Simulation summary

1. PbO2 (space group Pnma), Co substituting for Pb, 1 in 8: HSE density of states within about 0.4 eV of the Fermi energy 0.015 states/eV per atom, M_tot per cell 1 Bohr magnetons, maximum spin magnetic moment on a single atom 0.968 Bohr magnetons
2. hexagonal Ti3Nb3GeSi2 (space group P-62m, No. 189): PET-MAD-S 1.6 (machine-learned potential) c44 96.56 GPa, ν_VRH 0.274, polycrystalline P-wave velocity 6.643 km s⁻¹, transverse acoustic velocity v_T in polycrystalline form 3.710 km s⁻¹, Debye temperature Θ_D from the average sound velocity 487.2 K